DFT results

Calculations on MgFe₂SiO₆ (space group #2) with PBE yield an energy of formation of -2.00 eV per atom.
With r2SCAN+rVV10, we obtain for LiErTe2 (space group P3m1) an energy of formation of -1.48 eV per atom.
With r²SCAN, we obtain for intermetallic AuIn (space group #194) an energy of formation of -0.28 eV per atom. As measured, AuIn (phase not stated) has a formation enthalpy of -10.8 kcal/mol (298.15 K).
With PBE, we obtain for platinum dibismuthide (PtBi₂) (space group #157) an energy of formation of -0.22 eV per atom.
Calculations on AuMo₂S₄Cl (space group #25) with r2SCAN+rVV10 yield an energy of formation of -0.79 eV per atom.
Calculations on the rhenium cobalt hydride Re₅Co₃H (space group #156) with r²SCAN yield an energy of formation of 0.12 eV per atom.
Calculations on La₂Al₃I₁₂Br₃ (space group #5) with r²SCAN yield an energy of formation of -1.27 eV per atom.
With r2SCAN+D4, we obtain for the titanium vanadium sulfide Ti₂VS₄ (space group #12) an energy of formation of -1.59 eV per atom.